amorphous Al2O3 with 7.2 OH per nm², reaction C3H9OSi* + H2O → C3H10OSi + OH* at a full inhibitor layer of (dimethylamino)trimethylsilane (bound by SiMe3(NMe2) + H* → SiC3H9* + C2H7N; 2.7 per nm²), 1.11 nm² cell, gas at 10 Pa / transition-state theory on optB88-vdW//r²SCAN+rVV10 (remark: r2SCAN+rVV10 missed its lab check on layers' densities and losses; a higher saddle may lie on the way; one patch of a glass that a learned potential made; other bonds change too; the slab has a lower form) / log10 of the net rate per site in s⁻¹, ignoring competing reactions (150 °C): -5.2 / log10 of the net rate per site in s⁻¹, ignoring competing reactions (250 °C): -4.1 / log10 of the net rate per site in s⁻¹, ignoring competing reactions (350 °C): -3.4 / log10 of the net rate per site in s⁻¹, ignoring competing reactions (450 °C): -2.8